{"formula": "α-cristobalite SiO2(101) with 4.9 OCH3 per nm²", "case": "etch step (*O)3Si(OCH3) + H2O(g) → (*O)3Si(OH) + CH3OH(g) (H2O replacing OCH3), A_cell = 1.63 nm²", "xc": "transition-state theory on RPBE//r²SCAN+rVV10", "remark": "r2SCAN+rVV10 missed its lab check on barriers", "log10(r/s⁻¹) for barrier crossing per vacant site from the gas at 1 Torr and 25 °C": -27.9, "log10(r/s⁻¹) for barrier crossing per vacant site from the gas at 1 Torr and 250 °C": -15.2, "log10(r/s⁻¹) for barrier crossing per vacant site from the gas at 1 Torr and 600 °C": -8.3}